Crystal; Space group; System; Theory; Remark; Result
fluorinated (-111) facet of m-HfO2 (θ_F = 18.3 nm⁻²); -; W atom (bonded to 6 F) of intact adsorbed WF6, surface concentration Γ = 0.76 nm⁻²; PBEsol ΔSCF on r2SCAN+rVV10 geometries; "not checked against measurements; the surface is metastable, as it has a lower form; a bond of the surface opens; less sure, as electrons probably drifted into a level that the hole pulls down; less sure for a transition metal in a compound"; W 4f7/2 core-level shift with respect to W bound to 6 F atoms in gaseous WF6 -0.22 eV
InAs:Ca (F-43m, N_Ca = 2.8×10²⁰ cm⁻³, 1.56% of In sites); -; without spin-orbit coupling, r2SCAN+rVV10 cell size and shape kept as before doping, periodically spaced neutral dopants; r²SCAN; the same calculation in HSE06 missed its lab check; "shift of the absorption edge to higher energy 0.286 eV; hole optical effective mass 0.523 m_0; bare free-carrier plasmon energy 0.856 eV"
initially bare hexagonal La2O3(0001) after adsorption of 11.6 HCl per nm²; -; lateral cell area of 1.20 nm²; r2SCAN+rVV10; a rebuilt layer, which a real surface needn't reach; "average Bader charge, before surface modification, on surface La atoms that receive 2 added Cl 2.08 e; q_La from Bader analysis, averaged over surface La with 2 bonded added Cl, after modification 2.07 e; mean interatomic distance, prior to modification, along the La–O back bonds that stay intact, for surface La binding 2 added Cl 2.447 Å; mean d(La–O) of intact back bonds, post-modification, surface La with 2 added Cl 2.372 Å"
2-atom Bi cluster on bare C54-TiSi2(001); -; lowest-energy structure found, surface reactions included; RPBE; "the same calculation in r2SCAN+rVV10 missed its lab check; it reacts with the surface, and a lower structure may well be missing; the thin slab distorts; the surface is metastable, as it has a lower form"; "E_b = [n E_adatom/slab − E_cluster/slab − (n − 1) E_slab]/n -0.33 eV; E_b/n relative to isolated gas-phase atoms (positive = bound) 2.67 eV"
ZnO(0001) (wurtzite, hydroxylated, 5.6 bridging OH/nm²); -; "surface Zn atom (bonded to 3 O, and to N of the adsorbate; 1.2 Å below the adsorbate-free surface's top heavy atom) beside intact adsorbed NH3, surface concentration Γ = 0.92 nm⁻²"; r2SCAN ΔSCF on r2SCAN+rVV10 geometries; "the slab has an unscreened polarization field; the slab's own field lowers the top's lines by roughly 0.2 eV against the substrate's; a bond of the surface opens"; "binding energy offset of the zinc 2p3/2 photoemission peak from the substrate's own peak 0.43 eV; Zn 2p3/2 XPS shift due to initial-state effects, measured from the substrate's own peak 0.28 eV"
a single Nb adatom at a B step (with a triangular microfacet) of Rh(111); -; -; transition-state theory on RPBE with PBEsol's prefactor; "the same calculation in r2SCAN+rVV10 missed its lab check on barriers; the adatom is metastable, as it's lower once it enters or rearranges the surface; the prefactor is assumed, and may be tenfold off; only a scale, as the barrier is under 3 kT"; "frequency per pathway of exchange descent at the step edge at 25 °C 9.9e+11 s⁻¹; frequency per pathway of exchange descent at the step edge at 100 °C 1.2e+12 s⁻¹; frequency per pathway of exchange descent at the step edge at 250 °C 1.5e+12 s⁻¹; frequency per pathway of exchange descent at the step edge at 400 °C 1.8e+12 s⁻¹"
hydroxylated (001) surface of anatase TiO2 with 4.7 terminal OH groups per nm²; -; "surface Ti atom (bonded to 6 O; 1.4 Å below the adsorbate-free surface's top heavy atom; one of 2 alike) beside intact adsorbed HfF4, surface concentration Γ = 0.78 nm⁻²"; r2SCAN ΔSCF on r2SCAN+rVV10 geometries; "its lab check passed, but had no case like this; the real surface's full reconstruction is left out; less sure for a transition metal in a compound"; "binding energy offset of the titanium 2p3/2 photoemission peak from the substrate's own peak -0.08 eV; Ti 2p3/2 XPS shift due to initial-state effects, measured from the substrate's own peak -0.36 eV; core-hole screening contribution to the Ti 2p3/2 BE shift relative to the substrate signal 0.28 eV"
non-crystalline In–Ga–Zn oxide with [In]:[Ga]:[Zn] = 1:4:1; -; "In atom (bonded to 5 O; to 6 O without the defect; 2.77 Å from the defect) at an O vacancy (charge +2; the missing O was bonded to 1 In, 1 Ga and 1 Zn; nearest metals Ga at 2.0 Å, Zn at 2.3 Å, In at 2.8 Å, Ga at 3.1 Å and Zn at 3.1 Å)"; LAK on r2SCAN geometries; "such values missed their lab check, which had only other elements; a learned potential made the glass; includes a lasting rearrangement of the glass"; QCC C_Q for In-115 143 MHz
amorphous In-Ga oxide (In:Ga = 1:2); -; Ga atom (bonded to 4 O at 1.81 to 1.88 Å), defect-free, quenched sample 6; HSE06 on r2SCAN geometries; "such values missed their lab check; a learned potential made the glass"; nuclear quadrupole coupling constant C_Q of ⁷¹Ga 25.8 MHz
bare Ti(0001) surface; -; "C atom (in C2H5S; bonded to 3 H and C) of reacted EtSH (split into C2H5S (on Ti) and H (on Ti)), surface concentration Γ = 0.84 nm⁻²"; r2SCAN+rVV10; other products may be lower; "C–H bond length 1.09 Å; C-C bond distance 1.51 Å; vertical position with respect to the top non-H surface atom prior to adsorption 4.0 Å"
β-Ga2O3; C2/m; Re on Ga's site, on the Ga site with 4 O neighbours at a mean 1.84 Å, net spin 0 μB at charge +4 and 1 μB at charge +3, in a metastable form at charge +3; DD-r2SCAN; "the host also self-traps holes; such values missed their lab check"; "vertical photoluminescence energy for hole capture at charge +3 0.13 eV; Franck-Condon photoionization energy for hole release from charge +4 3.20 eV"
zinc-blende InP; F-43m; Au substitutional on In, charge +1, spin 3/2, about Td symmetry, nucleus: In with 4 P at 2.56 to 2.57 Å, 8.33 Å from the atom with the most spin, mean of 12 alike; HSE06; "the ground state is unsure; the isotropic part lacks core polarization"; "Fermi contact hyperfine parameter a of ¹¹⁵In -2.03 MHz; anisotropic ¹¹⁵In hyperfine interaction constant b (A∥ = a + 2b) 0.69 MHz"